First-principles data

zinc-blende GaAs (F-43m), Hf on Ga's site, charge 0, spin 1/2, about D2 symmetry, nucleus: As with 4 Ga at 2.44 to 2.46 Å, 6.23 Å from the atom with the most spin, mean of 4 alike by HSE06 hybrid DFT → C_Q(⁷⁵As) -5.61 MHz, EFG asymmetry parameter η 0.15, ∫(ρ↑ − ρ↓) dV over the atom's Voronoi cell 0.005 electrons, l = 1 component of the spin population in the atom's PAW sphere 0.002 electrons